Simulation summary

rev-vdW-DF2 run on α-cristobalite SiO2(101) with 4.9 single silanols per nm², band of the bend of OH bonded to Si (mixed with the Si-O stretch of OH bonded to Si; motion of the slab's own bonds; one mode per cell) at the reacting site before the step O-H* + Hf(OEt)4 → O-Hf(OEt)3* + EtOH, 1.6 nm² cell (remark: not checked against measurements) finished: infrared intensity per cell for polarization perpendicular to the surface = 11 km/mol
r2SCAN on HSE06 geometries run on wurtzite AlN, vanadium substituting for aluminum, charge +1, spin 1/2, about Cs symmetry, nucleus: Al with 4 N at 1.87 to 1.93 Å, 3.07 Å from the atom with the most spin, mean of 2 alike (remark: sensitive to the k-mesh; the isotropic part lacks core polarization) finished: isotropic component of the aluminum-27 hyperfine interaction = 16.9 MHz, axial part b of the aluminum-27 hyperfine interaction (A∥ = A_iso + 2b) = 1.28 MHz